First-principles data

With r²SCAN, we obtain for Sc₄CoNi₃ (P4/mmm) a number of electrons in occupied 3d states per Sc atom of 2.0, a centroid of the occupied Sc 3d PDOS (EF = 0) of -2.12 eV, a number of electrons in occupied 3d states per Co atom of 7.9, a centroid of the occupied Co 3d PDOS (EF = 0) of -1.97 eV, a number of electrons in occupied 3d states per Ni atom of 8.9 and a centroid of the occupied Ni 3d PDOS (EF = 0) of -2.14 eV.
Calculations on CaIrIn₅ (P4/mmm) with r²SCAN yield a number of electrons in occupied 5d states per Ir atom of 8.2, a centroid of the occupied Ir 5d PDOS (EF = 0) of -2.57 eV, a number of electrons in occupied 5s states per In atom of 1.2, a centroid of the occupied In 5s PDOS (EF = 0) of -5.62 eV, a number of electrons in occupied 5p states per In atom of 2.1 and a centroid of the occupied In 5p PDOS (EF = 0) of -3.18 eV.
With r²SCAN, we obtain for Au₆ZnBi (P4/mmm) a free-carrier plasma energy without interband screening of 5.93 eV, a minimum Drude plasma frequency over polarization directions of 5.22 eV, a lowest volume plasmon energy Ep of 10.65 eV, a plasmonic quality factor −ε1/ε2 at 633 nm of 1.0, a solar absorptance of an opaque sample of 26 % and a visible transmittance T_vis at a film thickness of 10 nm of 27 %.
Calculations on LaYIr₄ (F-43m) with r²SCAN (remark: metallic, and in good metals electrons carry most of the heat) yield an electronic thermal conductivity κe at 300 K estimated using the Wiedemann-Franz law of 9.4 W m-1 K-1, a bulk-to-shear modulus ratio of 2.61, a longitudinal elastic wave velocity (vl) of 4.48 km/s, a transverse wave speed cT of 2.26 km/s, an average sound velocity of 2.53 km/s, a Debye temp. of 285 K and a glass limit of κ_lat of 0.72 W m-1 K-1.
With r²SCAN+U+rVV10, we obtain for TlMgMnCl₆ (P-3) a Mg–Cl nearest-neighbor distance of 2.41 Å, a Mn–Cl nearest-neighbor distance of 2.43 Å and a Tl–Cl nearest-neighbor distance of 2.65 Å.
Calculations on Ac3CrN5 (I4/mcm) with r²SCAN yield a Cr–N nearest-neighbor distance of 1.73 Å and an Ac–N nearest-neighbor distance of 2.63 Å.
With r²SCAN, we obtain for La2Ni4CuGa3 (P-4m2) a Fermi-level density of states of 0.68 per eV per atom.
With r²SCAN+rVV10, we obtain for CsTmZnS3 (Cmcm) a Zn–S nearest-neighbor distance of 2.30 Å, a Tm–S nearest-neighbor distance of 2.70 Å and a Cs–S nearest-neighbor distance of 3.50 Å.
With r²SCAN, we obtain for BaGaO(BO₃) (Pccn) a number of electrons in occupied 2p states per B atom of 1.0, an occupied B 2p band center relative to the valence band maximum of -3.58 eV, a number of electrons in occupied 2p states per O atom of 5.1 and an occupied O 2p band center relative to the valence band maximum of -1.98 eV.
Calculations on Sc₄Pd₁₅Sn (P4/mmm) with r²SCAN yield a computed band gap in the presence of spin-orbit coupling of 0.00 eV.
With r²SCAN+rVV10, we obtain for Tl₄HfTe₄ (R-3) a C11 of 42.7 GPa, a C12 of 18.0 GPa, a C13 of 23.2 GPa, a C33 of 34.1 GPa, a C44 of 15.5 GPa and a C14 of 4.1 GPa.
Calculations on Sc₂AgZn₃ (Fmmm) with r²SCAN yield a shear elastic modulus of 47.9 GPa, an elastic modulus of 121 GPa, a ν of 0.27, a calculated density of 6.19 g cm⁻³, a bulk modulus of 83.9 GPa and an elastic anisotropy (universal index) of 0.40.